Simulation summary

compound, space group, case, theory, remark, energy of formation [eV]
tetragonal Hf₂TiZrO₈, #82, "neutral hafnium antisite on the zirconium site, relative to the pure elements, supercell of 48 atoms", r2SCAN, doubtful, -0.11
tetragonal MgBeSi₂As₄, #82, "neutral magnesium antisite on the beryllium site, relative to the pure elements, supercell of 64 atoms", PET-OMat-S+D3(BJ) (machine-learned potential), -, -0.39
monoclinic PtSTe, #11, "neutral platinum vacancy, relative to the pure elements, supercell of 24 atoms", WC, -, 1.96
cubic Ti₃Te, #223, "neutral titanium antisite on the tellurium site, 32-atom simulation cell, Ti-rich chemical potentials", PET-OMat-S (machine-learned potential), -, 0.06